First-principles data

## BaCa3Mg4P4H4 in I4mm
AM05 results
remark: doubtful: it includes the strain energy of another functional's geometry
heat of formation: -0.77 eV per atom

## intermetallic PdAu4In in C2/m, monoclinic, V_Au^{0} center (next to 7 Au, 3 In and 2 Pd), 36 atoms per supercell
DFT (r2SCAN) results
average outward displacement of the defect's nearest neighbors: -0.066 Å
maximum host-atom displacement: 0.202 Å

## GeAs2Te4 in R-3m, rhombohedral, Au_As center, 1 in every 8 substituted
hybrid DFT (HSE06) results
calculated HOMO-LUMO gap: 0.000 eV

## scandium titanium arsenide (Sc5TiAs6) in C2/m, monoclinic, (0 1 0) surface, film 17.0 angstroms in thickness
DFT (PBEsol) results
mean density of states in a window of roughly ±0.2 eV centred on EF: 0.296 states/eV per atom

## Sr4Sb2O in I4mm, tetragonal, (1 0 0) surface, film 4.9 angstroms in thickness
hybrid DFT (HSE06) results
electron affinity χ: 1.57 eV

## intermetallic Au5Ag5Sn2 in C2/m, monoclinic, Ga_Sn center, 1 in every 6 substituted
DFT (r2SCAN) results
mean density of states in a window of roughly ±0.4 eV centred on EF: 0.278 states/eV per atom

## barium gold selenide (Ba2AuSe) in Pmmn, orthorhombic
DFT (r2SCAN) results
mean density of states in a window of roughly ±0.2 eV centred on EF: 0.525 states/eV per atom
isotropic shear modulus μ (Hill approximation): 15.25 GPa
VRH Young's modulus: 39.53 GPa
polycrystalline Poisson's ratio ν (Hill average): 0.296
isotropic aggregate VP: 2.919 km/s
isotropic aggregate VS: 1.571 km/s

## intermetallic Y2TiPd9 in P4/mmm, tetragonal, V_Y^{0} center, 24 atoms per supercell
MS-PBEl results
mean density of states in a window of roughly ±0.4 eV centred on EF: 0.740 states/eV per atom

## intermetallic Rh5CoAl4 in P4/mmm, tetragonal
DFT (r2SCAN) results
average volume per atom: 13.1 Å^3/atom

## Sc4AgZn2Al in R-3m
DFT (PBEsol) results
compression modulus: 85 GPa

## CuBaSbSe3 in P-1, triclinic
DFT (r2SCAN) results
a-axis length: 4.168 Å
b lattice parameter: 8.908 Å
c: 9.179 Å

## zirconium cobalt germanide (Zr4Co7Ge6) in Im-3m, cubic, Sr_Zr center, 1 in every 8 substituted
DFT (r2SCAN) results
remark: doubtful: the average over energy may be far from the value at the Fermi level itself, and can even change the other way
mean density of states in a window of roughly ±0.4 eV centred on EF: 0.435 states/eV per atom

## niobium selenide (Nb3Se2) in I4/mmm, tetragonal
DFT-LDA results
softest optical mode frequency at q = 0 (negative if unstable): 61.23 cm⁻¹

## SnSi6C7 in R3, rhombohedral, N_C center (next to 3 Si), 7.14% N doping
GFN1-xTB (tight binding) results
calculated max. energy gap near EF: 1.945 eV
calculated HOMO-LUMO gap: 0.000 eV

## Cd3PbSe2Te2 in Amm2, orthorhombic, (0 1 0) surface, film 5.0 angstroms in thickness
DFT (PBEsol) results
electron affinity χ: 4.24 eV

## intermetallic TaNb8, slab cut parallel to the (100) plane, thickness ~10 Å, Cr replacing the outermost Nb atoms
DFT (PBEsol) results
nearest-neighbor distance averaged over all atoms: 2.683 Å
thickness between the outermost atoms: 7.439 Å
minimum distance d_min from a substitution site to any atom in the rest of the slab: 2.622 Å

## CdBa2B2O6 in C2/m, monoclinic, (1 0 0) surface, film 4.2 angstroms in thickness
hybrid DFT (HSE06) results
calculated Eg: 3.46 eV

## Al2Ge2O7 in C2/c, (001) surface, 9.1 Å film
DFT-LDA results
electron affinity χ: 4.77 eV

## YHBrI in P6_3mc, hexagonal
r2SCAN+D3(BJ) results
heat of formation: -1.75 eV per atom

## hafnium cobalt phosphide (Hf4CoP) in P4/mcc, tetragonal, (1 0 1) surface, film 6.1 angstroms in thickness
MACE-MPA-0 (machine-learned potential) results
surface formation energy: 1.76 J/m2

## InCaO2Cl in C2/m, monoclinic, (1 0 0) surface, film 16.2 angstroms in thickness
DFT (PBEsol) results
ionisation energy: 6.43 eV

## intermetallic ZrPd2Ag in P4/mmm, tetragonal, (1 1 0) surface, film 9.7 angstroms in thickness
DFT (PBEsol) results
mean density of states in a window of roughly ±0.2 eV centred on EF: 0.440 states/eV per atom

## Ba2CaPt7Al2 in C2/m, Ga substituting for Al, 1 in 6
r2SCAN+SOC results
remark: doubtful: it includes the strain energy of another functional's geometry
substitution energy: 0.64 eV

## tantalum niobium carbide (TaNb2C3) in C2/m, monoclinic, P_C center (site 1 of 2), 1 in every 18 substituted
hybrid DFT (HSE06) results
substitution energy: 1.71 eV